Calculated properties

At the r2SCAN level, padmaite (BiPdSe) shows an enthalpy of formation of -0.4 eV/atom.